At the rev-vdW-DF2 level, an ordered monolayer of the carboxylic acid C12H24O3 (R-COOH → RCOO* + ½ H2, R = 11-hydroxyundecyl) on bare Ta(110) (3.72 molecules per nm², 2 per cell) (remark: not checked against measurements; a carboxylate has bent over, and binds through its carbon too) shows a reaction energy per molecule relative to the uncoated surface and gas-phase molecules (negative = favorable) of -4.43 eV and a monolayer formation energy per unit area from the uncoated surface and the gas (negative if favourable) of -16.5 eV/nm². According to r²SCAN, F bound to the Nb vacancy in NbN (space group P-6m2) (F next to 2 Nb and 4 N, including the vacancy's formation, F taken from F2 gas, removed Nb referred to the pure element) (remark: not checked against measurements) has an energy of solution ΔE_sol (ZPE not included) of 1.35 eV and a heat of solution with zero-point correction of 1.41 eV. At the HSE06 ΔSCF on r2SCAN+rVV10 geometries level, a surface Hf atom (bonded to 6 O, and to Cl of the adsorbate; 1.0 Å below the adsorbate-free surface's top heavy atom) beside reacted Si2Cl6 (split into Cl4Si2 (on O) and 2 × Cl (on Hf)) on bare (001) surface of monoclinic HfO2 (coverage 0.95 per nm²) (remark: its lab check passed, but had no case like this; the surface is metastable, as it has a lower form; its calibration, in a metal, may not carry over; other products may be lower; less sure for a transition metal in a compound) shows an EB(Hf 4f7/2) (adsorbate-free surface E_vac = 0, calibrated to one experimental line) of 22.24 eV. At the r2SCAN ΔSCF on r2SCAN+rVV10 geometries level, a C atom (bonded to 2 H, C and Al, and to Ta of the surface; one of 2 alike) of intact adsorbed AlEt3 on TaN(100) (cubic, clean, distorted) (coverage 0.65 per nm²) (remark: not checked against measurements; the thin slab distorts; the surface is metastable, as it has a lower form; the slab is probably too thin, so it may be 0.4 eV off) shows a core-level C 1s binding-energy shift (relative to C bonded to 2 H, C and Al in gaseous AlEt3, after adding the adsorbate-free surface's work function) of -1.35 eV, an initial-state part of the C 1s shift (relative to C bonded to 2 H, C and Al in gaseous AlEt3, after adding the adsorbate-free surface's work function) of 0.86 eV and a final-state (screening) part of the C 1s shift (relative to C bonded to 2 H, C and Al in gaseous AlEt3, after adding the adsorbate-free surface's work function) of -2.21 eV. At the B3LYP-D4/C-PCM level, the second intermediate in the aqueous cleavage of the Ge-N bond of GeF3-NH2 (a cluster model of the oxidised surface of a nitride of Ge) by HF2⁻ (3 further explicit waters, etchant at 1 mol/L, associative path; at this point: adduct) shows a distance between the central Ge and the leaving N of 1.866 Å, a new Ge–O bond length of 1.795 Å and an angle θ between the newly formed bond and the bond to the leaving group (LG) of 120 degrees. According to r2SCAN+rVV10, an O atom (in CO; bonded to C) of the adsorbed product of the step Ni(CO)4 → Ni(CO)3* + CO* on adsorbate-free Ir(111) (coverage 0.98 per nm²) (remark: the product may have lower forms) has an O-C bond distance of 1.15 Å and a height relative to the topmost heavy atom of the surface before adsorption of 3.2 Å. According to RPBE ΔSCF on r2SCAN+rVV10 geometries, an I atom (bonded to 3 W of the surface) of reacted TiI4 (split into I3Ti (on W) and I (on W)) on adsorbate-free W(110) (coverage 0.88 per nm²) (remark: not checked against measurements; other products may be lower) has a core-level I 3d5/2 binding-energy shift (relative to I bonded to Ti in gaseous titanium tetraiodide, after adding the adsorbate-free surface's work function) of -0.93 eV. According to rev-vdW-DF2, the band of the Mo-Cl stretch of Cl bonded to Mo (mixed with the wag of NH2 bonded to Si; motion of the slab's own bonds; 2 modes per cell) at the reacting site after the step N-H* + MoO2Cl2 → N-MoO2Cl* + HCl on fully passivated Si(100)-2×1 with one NH2 on each dimer atom along one side of the row and one H on each along the other (1.2 nm² cell) (remark: not checked against measurements; the product may have lower forms) has an integrated IR absorption intensity per cell, polarised along the surface normal of 29 km/mol.